Calculated properties

formula, space group, case, method, remark, result
wurtzite aluminium nitride, "P6_3mc, #186", "pair made of a Ca atom occupying an Al lattice site and a Zn atom occupying an Al lattice site, charge -1, spin 1/2, about Cs symmetry, nucleus: N with 4 Al at 1.86 to 1.91 Å, 2.79 Å from the atom with the most spin, mean of 2 alike", r2SCAN on HSE06 geometries, in a test radical the isotropic part was over 25% off the all-electron value, isotropic ¹⁴N hyperfine coupling a 3.75 MHz; axial ¹⁴N hyperfine coupling b (A∥ = a + 2b) 2.44 MHz
c-boron nitride, -, "pair made of a C atom occupying a N lattice site and interstitial H, charge -1, spin 1/2, about Cs symmetry, nucleus: N with 1 H at 1.04 Å and 3 B at 1.53 Å, 2.38 Å from the atom with the most spin", r2SCAN on HSE06 geometries, this charge is never the stable one; in a test radical the isotropic part was over 25% off the all-electron value, isotropic ¹⁴N hyperfine coupling a 38.3 MHz; axial ¹⁴N hyperfine coupling b (A∥ = a + 2b) 3.61 MHz
wurtzite gallium(III) nitride, -, "pair made of a Mg atom occupying a Ga lattice site and a Mg atom occupying a Ga lattice site, charge -1, spin 1/2, about Cs symmetry, nucleus: N with 2 Ga at 1.93 Å and 2 Mg at 2.10 to 2.14 Å, with the most spin", hybrid DFT (HSE06), -, isotropic ¹⁴N hyperfine coupling a 19.2 MHz; axial ¹⁴N hyperfine coupling b (A∥ = a + 2b) 33.3 MHz; quadrupole coupling eQVzz/h of ¹⁴N 4.74 MHz; field-gradient asymmetry η 0.44; net spin on the atom (in its Voronoi cell) 0.717 electrons; net s spin on the atom (in its PAW sphere) 0.016 electrons
β-trisilicon tetranitride, "P6_3/m, #176", "pair made of a B atom occupying a Si lattice site and a Hf atom occupying a Si lattice site, charge 0, spin 1/2, about Cs symmetry, nucleus: N with 1 B at 1.59 Å, 1 Si at 1.76 Å and 1 Hf at 2.04 Å, with the most spin", PBEsol on HSE06 geometries, -, isotropic ¹⁴N hyperfine coupling a 13.8 MHz; axial ¹⁴N hyperfine coupling b (A∥ = a + 2b) 24.7 MHz; quadrupole coupling eQVzz/h of ¹⁴N 2.81 MHz; net spin on the atom (in its Voronoi cell) 0.503 electrons
sinoite (disilicon dinitride oxide), -, "pair made of a N antisite on the O site and an O antisite on the N site, charge +1, spin 1/2, about C1 symmetry, nucleus: N with 3 Si at 1.72 Å, 2.68 Å from the atom with the most spin", r2SCAN on HSE06 geometries, in a test radical the isotropic part was over 25% off the all-electron value, isotropic ¹⁴N hyperfine coupling a 9.45 MHz; axial ¹⁴N hyperfine coupling b (A∥ = a + 2b) 3.95 MHz
monoclinic hafnium dioxide, "P2_1/c, #14", "pair made of a Zr atom occupying a Hf lattice site and interstitial N, charge +2, spin 1/2, about C1 symmetry, nucleus: N with 2 O at 1.35 to 1.36 Å, 1 Zr at 2.40 Å and 3 Hf at 2.59 to 2.93 Å, part of the defect and with the most spin", r2SCAN on HSE06 geometries, in a test radical the isotropic part was over 25% off the all-electron value, isotropic ¹⁴N hyperfine coupling a 62.3 MHz; axial ¹⁴N hyperfine coupling b (A∥ = a + 2b) 42.9 MHz